formula, case, functional, remark, result
SiH2(NEt2)2 adsorbed on α-cristobalite SiO2(101) with 4.9 single silanols per nm², "coverage 0.61 per nm², intact", ωB97M-V//r2SCAN+rVV10, the same calculation in r2SCAN+rVV10 missed its lab check, E_ad (negative values indicate attraction to the surface) -1.04 eV
"AlMe2Cl adsorbed on hydroxylated rutile SnO2(110), with 4.7 terminal OH and 4.7 bridging OH per nm²", "coverage 0.78 per nm², intact", ωB97M-V//r2SCAN+rVV10, "not checked against measurements; depends on the slab's thickness; counts from the monomer, though the vapour can be largely dimers; at best metastable, as a reacted form is lower in r2SCAN+rVV10; a bond of the surface opens", E_ad (negative values indicate attraction to the surface) -1.87 eV
TiF4 adsorbed on hydroxylated α-Al2O3(0001) with 15.3 × 10¹⁴ bridging OH per cm², "coverage 0.73 per nm², intact", HSE06-D3//r2SCAN+rVV10, not checked against measurements, E_ad (negative values indicate attraction to the surface) -1.28 eV
chd adsorbed on Si-terminated tetragonal WSi2(112), "chd: 1,3-cyclohexadiene", RPBE//rev-vdW-DF2, the same calculation in rev-vdW-DF2 missed its lab check, "adsorption energy, with more negative values meaning stronger binding -0.99 eV; reaction energy of formation from gaseous CH4 and gaseous H2 6.27 eV"
MoH2Cp2 adsorbed on Mo(110) precovered with 11.4 O per nm², 1.75 nm² cell, RPBE//rev-vdW-DF2, the same calculation in rev-vdW-DF2 missed its lab check on clean surfaces; the layer has a lower arrangement that the search missed, "adsorption energy, with more negative values meaning stronger binding 0.61 eV"
"GeCl4 on a Si(100)-(2×1) slab whose dimers each hold one OH and one H, with all OH on the same side of the row", "coverage 0.85 per nm², intact", r2SCAN+rVV10, "not checked against measurements; the clean slab may have lower forms; at best metastable, as a reacted form is lower in r2SCAN+rVV10", E_ad (negative values indicate attraction to the surface) -0.39 eV
Ru(CO)5 on the (0001) surface of ruthenium precovered with 7.5 hydrogen atoms per nm², 1.59 nm² cell, optB88-vdW//rev-vdW-DF2, the same calculation in rev-vdW-DF2 missed its lab check on clean surfaces; a ligand is bound by another atom than usual; it may split as it lands, "adsorption energy, with more negative values meaning stronger binding -3.70 eV"
"CH4 adsorbate on a fluorinated m-HfO2(-111) slab, 18.3 F atoms/nm²", "coverage 0.76 per nm², intact", rev-vdW-DF2//r2SCAN+rVV10, "not checked against measurements; the surface is metastable, as it has a lower form", E_ad (negative values indicate attraction to the surface) -0.13 eV
"Cl/NbSi2(10-12) (adatom, Si-terminated surface, preadsorbed I at 5.2 nm⁻²)", 1.53 nm² cell, r2SCAN+rVV10//rev-vdW-DF2, the same calculation in rev-vdW-DF2 missed its lab check on clean surfaces, "adsorption energy, with more negative values meaning stronger binding -3.60 eV; change in E_ads with respect to the pristine surface (positive = less strongly bound) 0.21 eV"
trifluoroacetylacetone (enol) adsorbed on bare Co(0001), "coverage 1.19 per nm², intact", rev-vdW-DF2, the same calculation in r2SCAN+rVV10 missed its lab check, E_ad (negative values indicate attraction to the surface) -1.34 eV
"Ru(EtCp)2 adsorbed on Si0.5Ge0.5(100)-(2×1), with one H on each dimer atom", "coverage 0.82 per nm², intact", rev-vdW-DF2//r2SCAN+rVV10, not checked against measurements; one random arrangement of the alloy, E_ad (negative values indicate attraction to the surface) -0.59 eV
CoCp(CO)2 adsorbed on amorphous InGaZnO4 with 6.9 OH per nm², "coverage 0.86 per nm², intact", r2SCAN+rVV10, "not checked against measurements; one small patch, and a learned potential made the glass; the surface is metastable, as it has a lower form", E_ad (negative values indicate attraction to the surface) -0.92 eV
Al(C2H5)Cl2 adsorbed on the Al-terminated (110) surface of γ-TiAl, -, RPBE//rev-vdW-DF2, the same calculation in rev-vdW-DF2 missed its lab check, "adsorption energy, with more negative values meaning stronger binding -0.96 eV; ΔE_f [Al(s), CH4(g), HCl(g), H2(g) reference] -1.45 eV"
Mo(NMe2)4 adsorbed on β-Si3N4(0001) with 6.0 NH2 and 6.0 NH per nm², "coverage 0.67 per nm², intact", RPBE-D3//r2SCAN+rVV10, not checked against measurements, E_ad (negative values indicate attraction to the surface) -0.66 eV
SiF4* on Si-terminated TaSi2(10-12), -, r2SCAN+rVV10//rev-vdW-DF2, the same calculation in rev-vdW-DF2 missed its lab check, "adsorption energy, with more negative values meaning stronger binding -0.27 eV; E_form (ref. HF(g), SiH4(g), H2(g)) -5.80 eV"
bare m-ZrO2(-111) with adsorbed N2H4, "coverage 0.75 per nm², intact", RPBE-D3//r2SCAN+rVV10, -, E_ad (negative values indicate attraction to the surface) -1.61 eV
HCN adsorbed on Si-terminated ZrSi2(021) (axes c < a < b), -, rev-vdW-DF2, this method missed its lab check, "adsorption energy, with more negative values meaning stronger binding -1.81 eV; E_form (ref. CH4(g), NH3(g), H2(g)) 1.40 eV"
"SiF3N(CH3)2 on Ni-terminated δ-Ni2Si(100), indexed with b < a < c", -, r2SCAN+rVV10//rev-vdW-DF2, the same calculation in rev-vdW-DF2 missed its lab check, "adsorption energy, with more negative values meaning stronger binding -1.36 eV; formation energy referenced to gas-phase CH4, NH3, SiH4, HF and H2 -4.01 eV"